Calculated properties

compound & symmetry & system & theory & remark & energy of formation [eV] \\
\hline
orthorhombic FeIr5 & Cmmm, #65 & neutral iridium-site vacancy (V_Ir) (site 1 of 3), iridium-rich, 48 atoms/cell & PBEsol & - & 2.38 \\
rhombohedral Ge5S2Se2Te & R3m, #160 & neutral selenium-on-sulfur antisite defect (Se_S) (site 1 of 2), 40-atom cell, chemical potentials of the pure elements & r2SCAN & - & -0.01 \\
rhombohedral Ti2Ni3Cu3 & R32, #155 & neutral boron interstitial defect (B_i), 32-atom cell, chemical potentials of the pure elements & OFR2 & doubtful: it includes the strain energy of another functional's geometry & 0.64 \\
hexagonal Hf10In3Sb3 & P-62m, #189 & neutral oxygen interstitial defect (O_i), 32-atom cell, chemical potentials of the pure elements & r2SCAN & doubtful & -5.15 \\
TiVCrMn & F-43m & neutral Ti vacancy, 32-atom cell, from the pure elements & r2SCAN & - & 3.77 \\
monoclinic Zr3V2C5 & C2/m, #12 & neutral carbon-site vacancy (v_C) (next to 1 V and 5 Zr), 30-atom cell, chemical potentials of the pure elements & r²SCAN+D3(BJ)-ATM & doubtful: it includes the strain energy of another functional's geometry & 0.57 \\
monoclinic Mg3AuZn8 & Cm, #8 & neutral gold-on-zinc antisite defect (Au_Zn) (site 3 of 4), 36-atom cell, chemical potentials of the pure elements & r²SCAN+SOC & doubtful: it includes the strain energy of another functional's geometry & -0.85 \\
orthorhombic Cd3HgS3Se & Amm2, #38 & neutral mercury-on-selenium antisite defect (Hg_Se), 32-atom cell, chemical potentials of the pure elements & PBEsol & - & 3.31 \\
tetragonal KNaAl2Si2 & P4mm, #99 & neutral aluminum-site vacancy (V_Al), 48-atom cell, chemical potentials of the pure elements & mBEEF & doubtful: it includes the strain energy of another functional's geometry & 2.12 \\
hexagonal Au3Ag & P63/mmc, #194 & neutral silver-site vacancy (V_Ag), silver-rich, 24 atoms/cell & HSE06 & doubtful: it includes the strain energy of another functional's geometry & 0.88 \\
monoclinic In2Ga2PAs3 & Pm, #6 & neutral indium-site vacancy (V_In) (site 3 of 4), 32-atom cell, chemical potentials of the pure elements & PET-OMat-S (machine-learned potential) & - & 2.93 \\
orthorhombic Pb4SSe3 & Pmm2, #25 & neutral sulfur self-interstitial (S_i), 32-atom cell, chemical potentials of the pure elements & rVV10 & - & 1.03 \\
orthorhombic Sr2Bi3 & Pnna, #52 & neutral bismuth-site vacancy (V_Bi) (10-fold site), bismuth-rich, 40 atoms/cell & PBEsol & doubtful & 1.17 \\
orthorhombic ScPdP & Pnma, #62 & neutral palladium-on-phosphorus antisite defect (Pd_P), 24-atom cell, chemical potentials of the pure elements & r²SCAN+rVV10 & - & 2.63 \\
Sn3Si5 & P-4m2 & neutral Si vacancy (next to 2 Si and 2 Sn), 32-atom cell, Sn-rich & MACE-MPA-0 (machine-learned potential) & doubtful & 1.77 \\
monoclinic SnPt4S10 & C2/m, #12 & neutral sulfur-site vacancy (V_S) (site 1 of 5), 30-atom cell, chemical potentials of the pure elements & optB88-vdW & doubtful: it includes the strain energy of another functional's geometry & 2.10 \\